Computed values

compound	space group	case	functional	result
K$_3$Na$_4$RbS$_4$	I4mm	-	DFT (PBEsol)	G$_{Hill}$ 13.41 GPa; E$_{VRH}$ 34.14 GPa; maximum zone-centre phonon frequency ω$_{max}$ of the modelled cell 240.0 1/cm; mixing energy relative to KNaS and RbNaS in the P4/nmm structure 2.179 meV per atom; Poisson's ratio (Voigt–Reuss–Hill average) 0.273; v$_L$ (polycrystal) 4.353 km s⁻¹
Ba$_3$Cu$_6$MgZn$_2$	C2/m	-	PET-OMAD-S (machine-learned potential)	ΔH$_f$ -0.05 eV atom⁻¹
AuPd$_3$	I4/mmm	-0.75% biaxial strain in the (100) plane	PET-OMat-S (machine-learned potential)	min. optical phonon freq. at Γ (imag. as negative) 117.4 1/cm
Ga$_5$IrZr$_3$	P$\bar{6}$2m	-	r²SCAN+SOC	DOS within ~0.2 eV of E$_F$ 0.366 states/eV per atom
Al$_4$As$_4$GaN	I$\bar{4}$	-	DFT (PBEsol)	ΔH$_f$ -0.52 eV atom⁻¹
AlOPSe$_3$	P1	-	MACE-MPA-0 (machine-learned potential)	ΔH$_f$ -0.89 eV atom⁻¹
Cu$_4$S$_4$Ti	I$\bar{4}$2m	-	DFT-LDA	volume 16.2 Å3/atom
Zr2Zn3Ge	Pmm2	-	r²SCAN+SOC	DOS within ~0.2 eV of E$_F$ 0.403 states/eV per atom
Sc2HfN	Immm	-	WC	DOS within ~0.2 eV of E$_F$ 0.832 states/eV per atom; Fermi velocity averaged over the Fermi surface 2.750 10⁵ m/s
Mg$_3$Rh$_4$Ti	P4/mmm	-	MACE-MPA-0 (machine-learned potential)	G$_{Hill}$ 63.67 GPa; E$_{VRH}$ 164.9 GPa; C$_{11}$ 231.6 GPa; C$_{12}$ 84.62 GPa; C$_{13}$ 98.24 GPa; C$_{33}$ 185.4 GPa
PdAl2	Fm-3m	-	optPBE-vdW	volume 17.6 Å3/atom
BCo$_2$	I4/mcm	-	HSE06 hybrid DFT	min. optical phonon freq. at Γ (imag. as negative) -634.7 1/cm